Calculated properties

We ran DFT-PBEsol on KAgZn3S2O2 (Cm) (remark: doubtful: the cell and its end members may not have kept one structure) and found that its enthalpy of mixing ΔH_mix from the Cm end members KAgZn3O4 and KAgZn3S4 is 59.20 meV per atom.